Calculated properties

When N on O's site next to a vacancy of In in InGaZnO4 [P2/m] (Ga and Zn ordered in rows, charge +1, C1 symmetry) is calculated with r2SCAN (remark: the defect has a further local mode, which wasn't calculated), the average N–O bond length over 2 bonds to the defect N is 1.386 Å and the total magnetic moment (spin contribution) is 1 μB.